First-principles data

- BaMnAsF [P4/nmm, #129]: DFT-r2SCAN net magnetization 0.00 μ_B/atom
- GaTiTaO$_6$ [P4$_2$nm, #102]: DFT-r2SCAN incompressibility 236 GPa